Computed values

Dy2Cu2Ge3 in Cmcm; DFT-r2SCAN; electrical resistivity due to phonon scattering at 300 K along the least resistive direction 26.43 μΩ·cm
hexagonal ZrN in P6_3/mmc, spin-orbit: if heavy; DFT-r2SCAN; electrical resistivity due to phonon scattering at 300 K along the least resistive direction 18.28 μΩ·cm; electrical resistivity anisotropy ratio (max/min) 2.63; phonon-limited resistivity at 77 K from the Ziman formula (r2SCAN, including any spin-orbit correction) 2.13 μΩ·cm; (1/ρ)(dρ/dT) of the phonon-limited resistivity at 300 K in r2SCAN with any SOC correction 0.458 % per K; Drude relaxation time at 300 K (r2SCAN, with any spin-orbit correction) 29.0 fs; plasma frequency (r2SCAN, with any SOC correction) 2.33 eV
tetragonal Al4AgNa2Ge2 in I4/mmm, spin-orbit: if heavy; DFT-r2SCAN; electrical resistivity due to phonon scattering at 300 K along the least resistive direction 16.85 μΩ·cm; electrical resistivity anisotropy ratio (max/min) 11.92; phonon-limited resistivity at 77 K from the Ziman formula (r2SCAN, including any spin-orbit correction) 3.67 μΩ·cm; (1/ρ)(dρ/dT) of the phonon-limited resistivity at 300 K in r2SCAN with any SOC correction 0.374 % per K; Drude relaxation time at 300 K (r2SCAN, with any spin-orbit correction) 17.4 fs; plasma frequency (r2SCAN, with any SOC correction) 3.41 eV
YCoC2 in Amm2; DFT-r2SCAN; electrical resistivity due to phonon scattering at 300 K along the least resistive direction 48.77 μΩ·cm; electrical resistivity anisotropy ratio (max/min) 1.55; phonon contribution to the resistivity at 77 K (Ziman formula, r2SCAN meta-GGA) 4.60 μΩ·cm; r2SCAN phonon-limited TCR at 300 K 0.452 % per K; Drude mean free time of electrons at 300 K from the r2SCAN functional 18.6 fs; r2SCAN plasma frequency 2.12 eV
orthorhombic GaSmSb2 in C222_1; DFT-r2SCAN; electrical resistivity due to phonon scattering at 300 K along the least resistive direction 26.48 μΩ·cm; electrical resistivity anisotropy ratio (max/min) 9.34; phonon contribution to the resistivity at 77 K (Ziman formula, r2SCAN meta-GGA) 7.44 μΩ·cm; r2SCAN phonon-limited TCR at 300 K 0.348 % per K; Drude mean free time of electrons at 300 K from the r2SCAN functional 11.5 fs; r2SCAN plasma frequency 3.35 eV
CuAl2-type Sn2Fe; DFT-PBEsol; electrical resistivity due to phonon scattering at 300 K along the least resistive direction 32.32 μΩ·cm; absolute value of the average spin polarisation of the phonon-limited current 0.00 %; max. current spin polarization P_max over all directions (e–ph scattering only) 0.00 %
ζ-V4C3; DFT-PBEsol; electrical resistivity due to phonon scattering at 300 K along the least resistive direction 24.29 μΩ·cm; electrical resistivity anisotropy ratio (max/min) 2.10; Ziman resistivity ρ_e-ph at T = 77 K 1.51 μΩ·cm; temperature coefficient of resistivity (TCR) due to electron-phonon scattering at 300 K 0.470 % per K; electron mean free time in the Drude model at 300 K 16.9 fs; plasma frequency (PBEsol) 3.14 eV
tetragonal AlCo4Fe5 in P4/m; DFT-PBEsol; electrical resistivity due to phonon scattering at 300 K along the least resistive direction 4.26 μΩ·cm; mean spin polarization of the phonon-limited electrical conductivity 89 %; absolute value of the average spin polarisation of the phonon-limited current 89 %; max. current spin polarization P_max over all directions (e–ph scattering only) 90 %
tetragonal Ni8Fe in I4/mmm; DFT-PBEsol; electrical resistivity due to phonon scattering at 300 K along the least resistive direction 1.92 μΩ·cm; mean spin polarization of the phonon-limited electrical conductivity 84 %; absolute value of the average spin polarisation of the phonon-limited current 84 %; max. current spin polarization P_max over all directions (e–ph scattering only) 84 %
HoNiC2 in Amm2; DFT-r2SCAN; electrical resistivity due to phonon scattering at 300 K along the least resistive direction 40.07 μΩ·cm; electrical resistivity anisotropy ratio (max/min) 3.81; phonon contribution to the resistivity at 77 K (Ziman formula, r2SCAN meta-GGA) 11.52 μΩ·cm; r2SCAN phonon-limited TCR at 300 K 0.390 % per K; Drude mean free time of electrons at 300 K from the r2SCAN functional 6.3 fs; r2SCAN plasma frequency 3.27 eV
monoclinic Pt5Ge2 in C2/c; DFT-r2SCAN; electrical resistivity due to phonon scattering at 300 K along the least resistive direction 31.28 μΩ·cm
hexagonal Zr2AsP in P6_3/mmc; DFT-PBEsol; electrical resistivity due to phonon scattering at 300 K along the least resistive direction 20.50 μΩ·cm; electrical resistivity anisotropy ratio (max/min) 1.41; Ziman resistivity ρ_e-ph at T = 77 K 2.74 μΩ·cm; temperature coefficient of resistivity (TCR) due to electron-phonon scattering at 300 K 0.384 % per K; electron mean free time in the Drude model at 300 K 25.2 fs; plasma frequency (PBEsol) 2.93 eV
rhombohedral Sc2AsS in R-3m; DFT-PBEsol; electrical resistivity due to phonon scattering at 300 K along the least resistive direction 16.91 μΩ·cm; electrical resistivity anisotropy ratio (max/min) 1.11; Ziman resistivity ρ_e-ph at T = 77 K 1.93 μΩ·cm; temperature coefficient of resistivity (TCR) due to electron-phonon scattering at 300 K 0.385 % per K; electron mean free time in the Drude model at 300 K 11.0 fs; plasma frequency (PBEsol) 4.95 eV
hexagonal Ti3SiC2 in P6_3/mmc, spin-orbit: if heavy; DFT-r2SCAN; electrical resistivity due to phonon scattering at 300 K along the least resistive direction 17.20 μΩ·cm; electrical resistivity anisotropy ratio (max/min) 1.34; phonon-limited resistivity at 77 K from the Ziman formula (r2SCAN, including any spin-orbit correction) 1.69 μΩ·cm; (1/ρ)(dρ/dT) of the phonon-limited resistivity at 300 K in r2SCAN with any SOC correction 0.440 % per K; Drude relaxation time at 300 K (r2SCAN, with any spin-orbit correction) 14.2 fs; plasma frequency (r2SCAN, with any SOC correction) 4.28 eV
orthorhombic Ni3Co2Fe in Cmmm; DFT-PBEsol; electrical resistivity due to phonon scattering at 300 K along the least resistive direction 2.12 μΩ·cm; mean spin polarization of the phonon-limited electrical conductivity 95 %; absolute value of the average spin polarisation of the phonon-limited current 95 %; max. current spin polarization P_max over all directions (e–ph scattering only) 96 %
rhombohedral Cd3Ti7C4 in R-3m; DFT-r2SCAN; electrical resistivity due to phonon scattering at 300 K along the least resistive direction 17.02 μΩ·cm; electrical resistivity anisotropy ratio (max/min) 14.25; phonon contribution to the resistivity at 77 K (Ziman formula, r2SCAN meta-GGA) 3.03 μΩ·cm; r2SCAN phonon-limited TCR at 300 K 0.412 % per K; Drude mean free time of electrons at 300 K from the r2SCAN functional 17.6 fs; r2SCAN plasma frequency 3.36 eV